Computed values

r2SCAN ΔSCF on r2SCAN+rVV10 geometries run on clean NiSi(010) (Pnma setting, b the shortest axis), Cl atom (bonded to Mo) of intact adsorbed MoCl5, θ = 0.89 nm⁻² (remark: not checked against measurements; the thin slab distorts; the surface is metastable, as it has a lower form; partly dissociated, with a bond stretched by over 18%; at best metastable, as a reacted form is lower) finished: ΔBE_initial(Cl 2p3/2) vs. Cl bonded to H in HCl(g), with Φ of the adsorbate-free surface added = -1.13 eV
r2SCAN ΔSCF on r2SCAN+rVV10 geometries run on bare (0001)-oriented cobalt surface, Cl atom (bonded to Mo) of intact adsorbed MoCl5, θ = 1.19 nm⁻² (remark: not checked against measurements; at best metastable, as a reacted form is lower) finished: ΔBE_initial(Cl 2p3/2) vs. Cl bonded to H in HCl(g), with Φ of the adsorbate-free surface added = -0.85 eV
r2SCAN ΔSCF on r2SCAN+rVV10 geometries run on bare (-111) surface of monoclinic ZrO2, Cl atom (bonded to O of the surface) of reacted Cl2 (split into Cl (on O) and Cl (on Zr)), θ = 0.75 nm⁻² (remark: not checked against measurements; other products may be lower) finished: initial-state contribution to the Cl 2p3/2 core-level shift relative to Cl bonded to Cl in gas-phase Cl2 = -0.28 eV
r2SCAN ΔSCF on r2SCAN+rVV10 geometries run on dried amorphous SiO2, with strained, exposed Si and 1.4 free OH per nm², Cl atom (in ClF; bonded to F, and to O of the surface) of reacted ClF3 (split into ClFO (with O from the slab, with no bond to the surface) and 2 × F (on Si)), coverage 0.69 per nm² (remark: not checked against measurements; one small patch, and a learned potential made the glass; the surface is metastable, as it has a lower form; other products may be lower) finished: initial-state component of the Cl 2p3/2 binding energy shift with respect to Cl coordinated by 3 F atoms in gaseous ClF3 = -0.79 eV
r2SCAN ΔSCF on r2SCAN+rVV10 geometries run on bare Ge(100) p(2×2) surface with tilted dimers, Cl atom (in BCl2; bonded to B; one of 2 alike) of reacted BCl3 (split into BCl2 (on Ge) and Cl (on Ge)), θ = 0.78 nm⁻² (remark: not checked against measurements; other products may be lower) finished: initial-state contribution to the Cl 2p3/2 core-level shift relative to Cl bonded to B in gas-phase BCl3 = -0.07 eV
r2SCAN ΔSCF on r2SCAN+rVV10 geometries run on bare (111)-oriented aluminum surface, Cl atom (bonded to Al) of intact adsorbed AlCl3, θ = 0.91 nm⁻² (remark: not checked against measurements) finished: ΔBE_initial(Cl 2p3/2) vs. Cl bonded to Al in AlCl3(g), with Φ of the adsorbate-free surface added = -1.33 eV
r2SCAN ΔSCF on r2SCAN+rVV10 geometries run on Si(100)-(2×1) slab with one OH at the same end of every dimer in a row and one H at the opposite end, Cl atom (bonded to Mo; one of 2 alike) of intact adsorbed MoO2Cl2, θ = 0.85 nm⁻² (remark: not checked against measurements; at best metastable, as a reacted form is lower) finished: initial-state contribution to the Cl 2p3/2 core-level shift relative to Cl bonded to Mo in gas-phase MoO2Cl2 = -1.18 eV
r2SCAN ΔSCF on r2SCAN+rVV10 geometries run on clean C54-TiSi2(001), Cl atom (bonded to Ta) of intact adsorbed TaCl5, θ = 0.64 nm⁻² (remark: not checked against measurements; the thin slab distorts; the surface is metastable, as it has a lower form; at best metastable, as a reacted form is lower) finished: initial-state part of the Cl 2p3/2 shift (relative to Cl bonded to Ta in gaseous TaCl5, 2.27 Å from its heavy neighbour, after adding the adsorbate-free surface's work function) = -3.33 eV
r2SCAN ΔSCF on r2SCAN+rVV10 geometries run on clean (110) surface of RuAl, Cl atom (bonded to Sn) of intact adsorbed SnCl4, θ = 1.00 nm⁻² (remark: not checked against measurements; partly dissociated, with a bond stretched by over 18%; at best metastable, as a reacted form is lower) finished: ΔBE_initial(Cl 2p3/2) vs. Cl bonded to Sn in SnCl4(g), with Φ of the adsorbate-free surface added = -1.31 eV
r2SCAN ΔSCF on r2SCAN+rVV10 geometries run on bare (0001)-oriented slab of hexagonal La2O3, Cl atom (in Cl3Hf; bonded to Hf, and to 2 La of the surface) of the adsorbed product of the step HfCl4 → HfCl3* + Cl*, θ = 0.83 nm⁻² (remark: not checked against measurements; the product may have lower forms) finished: initial-state contribution to the Cl 2p3/2 core-level shift relative to Cl bonded to Hf in gas-phase HfCl4 = -1.65 eV
r2SCAN ΔSCF on r2SCAN+rVV10 geometries run on bare (111)-oriented copper surface, Cl atom (bonded to Si, and to Cu of the surface) of intact adsorbed SiMe3Cl, θ = 1.14 nm⁻² (remark: not checked against measurements) finished: initial-state part of the Cl 2p3/2 shift (relative to Cl bonded to Si in gaseous SiMe3Cl, after adding the adsorbate-free surface's work function) = 1.47 eV
r2SCAN ΔSCF on r2SCAN+rVV10 geometries run on amorphous HfO2 with 6.7 OH per nm², Cl atom (in ClF, which has no bond to the surface; bonded to F) of reacted ClF3 (split into ClF (with no bond to the surface) and 2 × F (on Hf)), coverage 0.84 per nm² (remark: not checked against measurements; one small patch, and a learned potential made the glass; other products may be lower) finished: initial-state component of the Cl 2p3/2 binding energy shift with respect to Cl coordinated by 3 F atoms in gaseous ClF3 = -5.68 eV